DFT results

r2SCAN predicts that V_O + 1H defect complex in low-density a-InGaZnO4, ρ = 4.75 g cm⁻³ (charge -1, H coordinated to Ga at 1.59 Å, nearest-neighbour O of H at 2.72 Å) (remark: a learned potential made the glass; this method's wavenumbers just missed their lab check) has a highest-frequency H vibrational mode (harmonic) of 1727 1/cm and a Bader charge of H of -0.46 e.